DFT results

Within r²SCAN, beta-quartz GeO2 is found to have an energy relative to the Pccn structure of 9.22 meV/atom.